First-principles data

| compound | space group | theory | remark | result |
|---|---|---|---|---|
| monoclinic CsMgGaBr4 | P21/m | r²SCAN+rVV10 | - | hole effective mass along [100] 0.44 m_e; m*h,b 6.2 m_e; effective hole mass along the ab-plane normal 8.1 m_e |
| Ag2BiGaS4 | Pmn21 | r2SCAN meta-GGA | - | computed logarithmic volume derivative of the minimum direct bandgap 1.59 eV; bulk modulus of elasticity 40.7 GPa |
| monoclinic Cs2KTl3Br6 | C2/m | HSE06 hybrid DFT | - | computed band-gap energy 4.15 eV |
| monoclinic InRuO4 | P21/c | r2SCAN meta-GGA | - | m*h,b 2.6 m_e; c-axis hole effective mass 2.8 m_e |
| hexagonal Hf3Ta3FeGa2 | P-62m | r2SCAN meta-GGA | - | magnetic moment per atom 0.00 μB per atom |
| monoclinic La4SbP2Se | P2/m | r²SCAN+rVV10 | metallic, and in good metals electrons carry most of the heat | B/G 1.71; longitudinal wave speed cL 4.71 km/s; shear wave velocity 2.70 km/s; Debye velocity 3.00 km/s; Debye temperature 289 K; κL,min 0.59 W/(m·K) |
| rhombohedral Zr2CSe | R3m | r2SCAN meta-GGA | - | mean atomic volume 16.5 Å³/atom |
| Zr2InAl2 | P4/mbm | r2SCAN meta-GGA | - | unscreened Drude plasma frequency ħω_p 2.84 eV; minimum unscreened plasma energy over polarizations 2.63 eV; lowest plasmon energy ħω_pl 14.86 eV; percentage of solar radiation absorbed by an opaque slab 47 %; light transmittance τv of a 10 nm layer 23 %; spectral width of the hyperbolic regime 0.00 eV |